According to r²SCAN, the Pt_Mg defect in MgZn7Se8 (space group F-43m) (ordered phase of the alloy) (remark: this charge state isn't settled) has a shortest Pt–Se separation, defect charge +2 of 2.45 Å, a displacement of Pt from the lattice site in charge state +2 of 0.05 Å, a shortest Pt–Se separation, defect charge +1 of 2.47 Å and a displacement of Pt from the lattice site in charge state +1 of 0.03 Å.
According to DD-RSH-CAM, the Pt_Zn defect in MgZn3Se4 (space group P-43m) (ordered phase of the alloy) has a shortest Pt–Se separation, defect charge +1 of 2.47 Å, a displacement of Pt from the lattice site in charge state +1 of 0.01 Å, a shortest Pt–Se separation, defect charge 0 of 2.46 Å, a displacement of Pt from the lattice site in charge state 0 of 0.27 Å, a shortest Pt–Se separation, defect charge -1 of 2.42 Å and a displacement of Pt from the lattice site in charge state -1 of 0.76 Å.